Calculated properties

orthorhombic Ca3SnTe4 (space group Cmmm, orthorhombic) / r2SCAN+rVV10 / electron density of states mass: 0.67 m_e / effective density of conduction states at 300 K: 1.4e+19 per cm³ / distance to the next conduction band: 0.01 eV / hole mass: 1.2 m_e / hole density of states mass: 3.6 m_e / effective density of valence states at 300 K: 1.7e+20 per cm³
tetragonal Ba3Cl2O5Yb2 (space group I4/mmm, tetragonal) / r2SCAN / electron density of states mass: 19 m_e / effective density of conduction states at 300 K: 2e+21 per cm³ / distance to the next conduction band of its spin: 0.00 eV / hole mass: 4.7 m_e / hole density of states mass: 5.0 m_e / effective density of valence states at 300 K: 2.8e+20 per cm³
monoclinic Ca3P6Th2Zr (space group C2/m, monoclinic) / r2SCAN / electron density of states mass: 0.57 m_e / effective density of conduction states at 300 K: 1.1e+19 per cm³ / distance to the next conduction band: 0.68 eV / hole mass: 0.47 m_e / hole density of states mass: 0.72 m_e / effective density of valence states at 300 K: 1.5e+19 per cm³
monoclinic Ce2ErK3S6 (space group C2/m, monoclinic) / r2SCAN+rVV10 / electron density of states mass: 1.5 m_e / effective density of conduction states at 300 K: 4.8e+19 per cm³ / distance to the next conduction band of its spin: 0.05 eV / distance to the conduction bottom of the other spin: 0.12 eV / hole density of states mass: 14 m_e / effective density of valence states at 300 K: 1.3e+21 per cm³
triclinic C9H7BN10 (space group P-1, triclinic) / r2SCAN+rVV10 / electron density of states mass: 9.7 m_e / effective density of conduction states at 300 K: 7.6e+20 per cm³ / distance to the next conduction band: 0.22 eV / hole mass: 14 m_e / hole density of states mass: 9.9 m_e / effective density of valence states at 300 K: 7.9e+20 per cm³
monoclinic HK4P (space group C2/c, monoclinic) / r2SCAN+rVV10 / electron density of states mass: 1.3 m_e / effective density of conduction states at 300 K: 3.9e+19 per cm³ / distance to the next conduction band: 0.54 eV / hole mass: 4.0 m_e / hole density of states mass: 8.2 m_e / effective density of valence states at 300 K: 5.9e+20 per cm³
monoclinic C2LiO6Yb (space group C2/c, monoclinic) / r2SCAN / electron density of states mass: 32 m_e / effective density of conduction states at 300 K: 4.6e+21 per cm³ / hole mass: 3.8 m_e / hole density of states mass: 3.6 m_e / effective density of valence states at 300 K: 1.7e+20 per cm³ / distance to the next valence band of its spin: 0.15 eV
cubic NbRhSn (space group F-43m, cubic) / r2SCAN / electron density of states mass: 0.64 m_e / effective density of conduction states at 300 K: 1.3e+19 per cm³ / distance to the next conduction band: 0.43 eV / hole mass: 0.49 m_e / hole density of states mass: 2.0 m_e / effective density of valence states at 300 K: 7.1e+19 per cm³
BaSe2S (space group Cc) / r2SCAN+rVV10 / electron density of states mass: 2.1 m_e / effective density of conduction states at 300 K: 7.5e+19 per cm³ / distance to the next conduction band: 0.52 eV / hole mass: 0.87 m_e / hole density of states mass: 1.7 m_e / effective density of valence states at 300 K: 5.4e+19 per cm³
rhombohedral S2ScTl (space group R-3m, rhombohedral) / r2SCAN / electron density of states mass: 1.7 m_e / effective density of conduction states at 300 K: 5.8e+19 per cm³ / distance to the next conduction band: 0.29 eV / hole mass: 0.36 m_e / hole density of states mass: 0.47 m_e / effective density of valence states at 300 K: 8.1e+18 per cm³
monoclinic CsPmSe4Ti (space group P21/m, monoclinic) / r2SCAN+rVV10 / electron density of states mass: 3.6 m_e / effective density of conduction states at 300 K: 1.7e+20 per cm³ / distance to the next conduction band: 0.05 eV / hole mass: 1.0 m_e / hole density of states mass: 2.3 m_e / effective density of valence states at 300 K: 8.9e+19 per cm³
monoclinic O6Pr2Rb3Sm (space group C2/m, monoclinic) / r2SCAN / electron density of states mass: 1.3 m_e / effective density of conduction states at 300 K: 3.8e+19 per cm³ / distance to the next conduction band: 0.72 eV / hole mass: 3.5 m_e / hole density of states mass: 12 m_e / effective density of valence states at 300 K: 9.8e+20 per cm³
monoclinic NpO6PdSr2 (space group C2/m, monoclinic) / r2SCAN / electron density of states mass: 3.8 m_e / effective density of conduction states at 300 K: 1.8e+20 per cm³ / distance to the next conduction band of its spin: 0.62 eV / hole mass: 2.7 m_e / hole density of states mass: 5.9 m_e / effective density of valence states at 300 K: 3.6e+20 per cm³
ScIn2CrO6 (space group R3) / r2SCAN+U / electron density of states mass: 0.40 m_e / effective density of conduction states at 300 K: 6.4e+18 per cm³ / distance to the next conduction band of its spin: 0.97 eV / hole mass: 4.3 m_e / hole density of states mass: 5.8 m_e / effective density of valence states at 300 K: 3.5e+20 per cm³
tetragonal Ba2Cl11Cr2Rb (space group I4/mmm, tetragonal) / r2SCAN+U+rVV10 / electron density of states mass: 2.0 m_e / effective density of conduction states at 300 K: 6.9e+19 per cm³ / distance to the next conduction band of its spin: 0.41 eV / hole mass: 2.8 m_e / hole density of states mass: 9.2 m_e / effective density of valence states at 300 K: 7e+20 per cm³
monoclinic Cl6RbSnTi (space group C2, monoclinic) / r2SCAN+U+rVV10 / electron density of states mass: 9.1 m_e / effective density of conduction states at 300 K: 6.9e+20 per cm³ / distance to the next conduction band of its spin: 0.01 eV / distance to the conduction bottom of the other spin: 0.65 eV / hole mass: 7.6 m_e / hole density of states mass: 6.0 m_e
monoclinic BiFeO6Sr2 (space group P21/c, monoclinic) / r2SCAN+U / electron density of states mass: 0.65 m_e / effective density of conduction states at 300 K: 1.3e+19 per cm³ / distance to the next conduction band of its spin: 0.81 eV / hole mass: 0.83 m_e / hole density of states mass: 2.0 m_e / effective density of valence states at 300 K: 7.3e+19 per cm³
orthorhombic AgInSe3Sn (space group Cmcm, orthorhombic) / r2SCAN+rVV10 / electron density of states mass: 0.70 m_e / effective density of conduction states at 300 K: 1.5e+19 per cm³ / distance to the next conduction band: 0.38 eV / hole mass: 0.51 m_e / hole density of states mass: 1.4 m_e / effective density of valence states at 300 K: 4.3e+19 per cm³
orthorhombic CsF6MnZn (space group Imma, orthorhombic) / r2SCAN+U / electron density of states mass: 10 m_e / effective density of conduction states at 300 K: 8.4e+20 per cm³ / distance to the next conduction band of its spin: 0.00 eV / hole mass: 7.9 m_e / hole density of states mass: 9.5 m_e / effective density of valence states at 300 K: 7.3e+20 per cm³
orthorhombic C5H7CdCl2NO2 (space group P212121, orthorhombic) / r2SCAN+rVV10 / electron density of states mass: 13 m_e / effective density of conduction states at 300 K: 1.2e+21 per cm³ / distance to the next conduction band: 0.00 eV / hole mass: 2.3 m_e / hole density of states mass: 6.7 m_e / effective density of valence states at 300 K: 4.4e+20 per cm³
trigonal Be2F8K3Na (space group P-3m1, trigonal) / r2SCAN / electron density of states mass: 0.57 m_e / effective density of conduction states at 300 K: 1.1e+19 per cm³ / distance to the next conduction band: 2.61 eV / hole mass: 21 m_e / hole density of states mass: 23 m_e / effective density of valence states at 300 K: 2.7e+21 per cm³
orthorhombic CuEuS3Sm (space group Pnma, orthorhombic) / r2SCAN / electron density of states mass: 1.2 m_e / effective density of conduction states at 300 K: 3.3e+19 per cm³ / distance to the next conduction band of its spin: 0.17 eV / distance to the next valence band of its spin: 0.00 eV
orthorhombic Hg2Zn2O2(SeO4)2·H2O (space group Pbcm, orthorhombic) / r2SCAN / electron density of states mass: 0.38 m_e / effective density of conduction states at 300 K: 5.8e+18 per cm³ / distance to the next conduction band: 0.62 eV / hole mass: 5.0 m_e / hole density of states mass: 6.0 m_e / effective density of valence states at 300 K: 3.7e+20 per cm³
monoclinic CClN2Pm (space group P21/m, monoclinic) / r2SCAN / electron density of states mass: 1.7 m_e / effective density of conduction states at 300 K: 5.3e+19 per cm³ / distance to the next conduction band: 0.68 eV / hole mass: 3.2 m_e / hole density of states mass: 6.8 m_e / effective density of valence states at 300 K: 4.5e+20 per cm³
Cd3SiO5 (space group P4/nmm) / r2SCAN / electron density of states mass: 0.28 m_e / effective density of conduction states at 300 K: 3.7e+18 per cm³ / distance to the next conduction band: 3.28 eV / hole mass: 1.7 m_e / hole density of states mass: 3.1 m_e / effective density of valence states at 300 K: 1.4e+20 per cm³
rhombohedral B12ClH12Rb3 (space group R-3m, rhombohedral) / r2SCAN / electron density of states mass: 0.45 m_e / effective density of conduction states at 300 K: 7.6e+18 per cm³ / distance to the next conduction band: 0.64 eV / hole mass: 4.7 m_e / hole density of states mass: 10 m_e / effective density of valence states at 300 K: 8e+20 per cm³
monoclinic C14H9Cl2NO (space group P21, monoclinic) / r2SCAN+rVV10 / electron density of states mass: 6.1 m_e / effective density of conduction states at 300 K: 3.8e+20 per cm³ / distance to the next conduction band: 0.00 eV / hole density of states mass: 22 m_e / effective density of valence states at 300 K: 2.6e+21 per cm³ / distance to the next valence band: 0.00 eV
orthorhombic MoO5U (space group Pcca, orthorhombic) / r2SCAN+U / electron density of states mass: 11 m_e / effective density of conduction states at 300 K: 9.8e+20 per cm³ / distance to the next conduction band of its spin: 0.00 eV / hole mass: 1.6 m_e / hole density of states mass: 5.4 m_e / effective density of valence states at 300 K: 3.1e+20 per cm³
monoclinic CF5FeO3Sr2 (space group P21/c, monoclinic) / r2SCAN+U / electron density of states mass: 40 m_e / effective density of conduction states at 300 K: 6.4e+21 per cm³ / distance to the next conduction band of its spin: 0.00 eV / hole mass: 9.6 m_e / hole density of states mass: 8.8 m_e / effective density of valence states at 300 K: 6.5e+20 per cm³
antifluorite Li2S (space group Fm-3m) / r2SCAN / electron density of states mass: 0.86 m_e / effective density of conduction states at 300 K: 2e+19 per cm³ / distance to the next conduction band: 3.72 eV / hole mass: 1.2 m_e / hole density of states mass: 3.8 m_e / effective density of valence states at 300 K: 1.9e+20 per cm³
orthorhombic AuBeCsS2 (space group Cmme, orthorhombic) / r2SCAN+rVV10 / electron density of states mass: 0.57 m_e / effective density of conduction states at 300 K: 1.1e+19 per cm³ / distance to the next conduction band: 0.02 eV / hole mass: 0.27 m_e / hole density of states mass: 1.2 m_e / effective density of valence states at 300 K: 3.5e+19 per cm³
monoclinic Cl4F2Rb2Sn (space group C2/m, monoclinic) / r2SCAN+rVV10 / electron density of states mass: 0.96 m_e / effective density of conduction states at 300 K: 2.4e+19 per cm³ / distance to the next conduction band: 3.11 eV / hole mass: 2.0 m_e / hole density of states mass: 5.0 m_e / effective density of valence states at 300 K: 2.8e+20 per cm³